Calculated properties

Compound  Symmetry  Case  Functional  Remark  Result
zinc monoxide (ZnO)  -  gallium incorporated on the zinc sublattice complexed with a zinc monovacancy, net spin 2 μB at charge +1 and 1 μB at charge 0  DD-r2SCAN  the carrier changes its orbital on the way; from an extrapolated curve; such barriers missed their lab check, and real ones can be far lower  classical e⁻ capture barrier (CCD curve crossing, q_initial = +1) 0.47 eV; height of the crossing point above the initial-state minimum in the configuration coordinate diagram, hole capture at q = 0 0.01 eV
m-hafnium(IV) oxide  -  interstitial hydrogen atom complexed with a native oxygen interstitial, net spin 1 μB at charge 0 and 0 μB at charge -1  HISS  one charge is never the lowest (negative U); such barriers missed their lab check, and real ones can be far lower  classical e⁻ capture barrier (CCD curve crossing, q_initial = 0) 0.86 eV; Marcus-theory energy barrier to electron capture, initial charge 0 1.07 eV
gallium monoarsenide (GaAs)  -  silicon incorporated on the arsenic sublattice complexed with a gallium monovacancy, net spin 1 μB at charge -1 and 0 μB at charge -2  DD-r2SCAN  one charge is never the lowest (negative U); such barriers missed their lab check, and real ones can be far lower  classical e⁻ capture barrier (CCD curve crossing, q_initial = -1) 0.85 eV; Marcus-theory energy barrier to electron capture, initial charge -1 1.50 eV; nonradiative hole capture barrier in the Marcus approximation, charge state -2 before capture 0.32 eV
ordered Hf0.5Zr0.5O2  Pc  sulfur incorporated on the oxygen sublattice, on the O site with 1 Hf + 2 Zr neighbours at a mean 2.11 Å, net spin 0 μB at charge 0 and 1 μB at charge -1, in a metastable form at charge 0  DD-r2SCAN  from an extrapolated curve; such barriers missed their lab check, and real ones can be far lower  classical e⁻ capture barrier (CCD curve crossing, q_initial = 0) 0.00 eV; Marcus-theory energy barrier to electron capture, initial charge 0 0.01 eV
C  Fd-3m  W on C's site, net spin 1 μB at charge -1 and 0 μB at charge -2, in a metastable form at charge -1  HSE06 hybrid DFT  from an extrapolated curve; such barriers missed their lab check, and real ones can be far lower  classical e⁻ capture barrier (CCD curve crossing, q_initial = -1) 1.63 eV
4H-carborundum  -  scandium incorporated on the silicon sublattice complexed with a native carbon interstitial, on the quasi-cubic site of Si, net spin 0 μB at charge +3 and 1 μB at charge +2  HISS  the same atoms are lower as another defect; one charge is never the lowest (negative U); an unsure charge correction; such barriers missed their lab check, and real ones can be far lower  height of the crossing point above the initial-state minimum in the configuration coordinate diagram, hole capture at q = +2 0.00 eV; nonradiative hole capture barrier in the Marcus approximation, charge state +2 before capture 0.00 eV
rutile (titanium(IV) oxide)  -  molybdenum incorporated on the titanium sublattice, net spin 2 μB at charge 0 and 3 μB at charge -1, in a metastable form at charge 0  HISS  the carrier changes its orbital on the way; depends on the cell's size; from an extrapolated curve; such barriers missed their lab check, and real ones can be far lower  classical e⁻ capture barrier (CCD curve crossing, q_initial = 0) 0.00 eV
bixbyite diindium trioxide  Ia-3  interstitial hydrogen atom complexed with a native oxygen interstitial, net spin 1 μB at charge +2 and 0 μB at charge +1, in a metastable form at charge +2  HSE06 hybrid DFT  the pair isn't bound at some charges; the host also self-traps holes; from an extrapolated curve; such barriers missed their lab check, and real ones can be far lower  height of the crossing point above the initial-state minimum in the configuration coordinate diagram, hole capture at q = +1 0.25 eV; nonradiative hole capture barrier in the Marcus approximation, charge state +1 before capture 0.25 eV
wurtzite GaN  P63mc  Al on Ga's site next to interstitial H, net spin 1 μB at charge 0 and 0 μB at charge -1  HSE06 hybrid DFT  one charge is never the lowest (negative U); the pair isn't bound at some charges; from an extrapolated curve; such barriers missed their lab check, and real ones can be far lower  height of the crossing point above the initial-state minimum in the configuration coordinate diagram, hole capture at q = -1 0.43 eV
hexagonal lanthanum sesquioxide  P-3m1  nitrogen incorporated on the oxygen sublattice, net spin 0 μB at charge +5 and 1 μB at charge +4  DD-r2SCAN  an unsure charge correction; the host also self-traps holes; such barriers missed their lab check, and real ones can be far lower  height of the crossing point above the initial-state minimum in the configuration coordinate diagram, hole capture at q = +4 0.01 eV; nonradiative hole capture barrier in the Marcus approximation, charge state +4 before capture 0.01 eV
elemental silicon (Si)  -  substitutional aluminum complexed with an interstitial carbon atom, net spin 1 μB at charge 0 and 0 μB at charge -1, in a metastable form at charge 0  HISS  from an extrapolated curve; such barriers missed their lab check, and real ones can be far lower  height of the crossing point above the initial-state minimum in the configuration coordinate diagram, hole capture at q = -1 1.45 eV
monoclinic zirconium(IV) oxide  P2_1/c  gallium incorporated on the zirconium sublattice, net spin 3 μB at charge +2 and 2 μB at charge +1  HISS  the same atoms are lower as another defect; the host also self-traps holes; such barriers missed their lab check, and real ones can be far lower  height of the crossing point above the initial-state minimum in the configuration coordinate diagram, hole capture at q = +1 0.06 eV; nonradiative hole capture barrier in the Marcus approximation, charge state +1 before capture 0.06 eV